Simulation summary

ordered ZnSe0.8S0.2 [R3m, No. 160] / Boltzmann equation in r2SCAN / wave-like tunneling fraction of the lattice thermal conductivity at 300 K from the Boltzmann transport equation with r2SCAN: 1.21 % / r2SCAN Boltzmann-transport lattice thermal conductivity anisotropy (highest/lowest direction) at 300 K: 1.18 / worst-direction phonon thermal conductivity k_ph at 300 K (Boltzmann transport, r2SCAN): 13.30 W/mK / average relative linewidth ⟨Γ/ω⟩ at 300 K from the r2SCAN phonon Boltzmann equation: 1.31 % / direction-averaged lattice contribution to the thermal conductivity at 300 K from Boltzmann transport theory at the r2SCAN level: 14.91 W/mK / mean phonon thermal conductivity κ_ph at 300 K and 20 nm grain size calculated with the r2SCAN functional: 3.03 W/mK
PSb3Sn2Zn2 [C2, No. 5] / Boltzmann equation in r2SCAN / wave-like tunneling fraction of the lattice thermal conductivity at 300 K from the Boltzmann transport equation with r2SCAN: 1.00 % / r2SCAN Boltzmann-transport lattice thermal conductivity anisotropy (highest/lowest direction) at 300 K: 1.08 / worst-direction phonon thermal conductivity k_ph at 300 K (Boltzmann transport, r2SCAN): 9.98 W/mK / average relative linewidth ⟨Γ/ω⟩ at 300 K from the r2SCAN phonon Boltzmann equation: 0.70 % / direction-averaged lattice contribution to the thermal conductivity at 300 K from Boltzmann transport theory at the r2SCAN level: 10.40 W/mK